Simulation summary

PET-OMAD-S (machine-learned potential) run on Hf3Ge3N8 (R-3m) finished: lowest optical phonon at the zone centre (negative if imaginary) = 52.54 cm⁻¹
SCAN run on TmCo2Si2 (I4/mmm) finished: magnetic moment = 0.37 μB per atom
PBEsol run on SrBi₂ (Cmcm, no. 63), with the lattice vectors of CaBi₂ (remark: doubtful) finished: density of states within about 0.2 eV of the Fermi level = 0.374 states/eV per atom
rVV10 run on Hf₂CH (R3̄m, no. 166) finished: density of states within about 0.2 eV of the Fermi level = 0.520 states/eV per atom, mean Fermi velocity = 4.176 10⁵ m/s
PBEsol run on gamma-CuBr, under uniaxial strain of -1% in the [111] direction finished: lattice constant a = 5.577 Å, density = 5.494 g/cm³, mean distance to the nearest neighbour = 2.414 Å, shortest distance from Br to its first shell of neighbours = 2.414 Å, longest distance from Br to its first shell of neighbours = 2.418 Å; vs experiment: unstrained CuBr (cubic, F-43m): a = 5.68 Å; unstrained CuBr (γ, F-43m): density 5.132 g/cm³ (289 K, pycnometry)
PBE run on ordered Si₀.₅Sn₀.₅ (Pmma, no. 51) (remark: doubtful: it includes the strain energy of another functional's geometry) finished: formation energy = 0.18 eV per atom
AM05 run on RhNi₂Ag (P3m1, no. 156) finished: magnetic moment = 0.47 μB per atom
PBE run on Li₅SbO₅ (C2/m, no. 12) finished: electron effective mass = 0.55 electron masses
PBEsol run on BaTiO₃ (Pm3̄m, no. 221), with the lattice vectors of BaTaO₃ finished: mean distance to the nearest neighbour = 2.205 Å, mean distance from the Ti site to its 6 nearest neighbours = 2.036 Å
RPBE run on ordered Sn₀.₅Ge₀.₅S, 2D slab, with the lattice vectors of SnGeSe₂ (remark: doubtful) finished: ionization energy = 5.30 eV
PBE run on ordered InSe₀.₅S₀.₅, 2D slab, biaxial strain ε∥ = +3% (remark: doubtful) finished: ionization energy = 6.12 eV
MACE-MPA-0+D3(BJ) (machine-learned potential) run on YLuTa2O8 (P2), +2.4% biaxial strain in the (010) plane finished: energy relative to the unstrained cell = 13.00 meV/atom, mean in-plane stress, positive in tension = 6.865 GPa